Computed values

formula, system, functional, remark, molecular adsorption energy (negative if bound) [eV]
methylated amorphous SiO2 with 2.8 Si-CH3/nm² and 1.4 OH/nm² (model of SiOCH), "bis(ethylcyclopentadienyl)ruthenium adsorbed on a full inhibitor layer of benzoic acid (bound by PhCOOH + OH* → C7H5O2* + H2O; 0.7 per nm²), surface cell area 1.45 nm²", ωB97M-V//r²SCAN+rVV10, not checked against measurements; one patch of a glass that a learned potential made; the slab may have a lower form, -0.91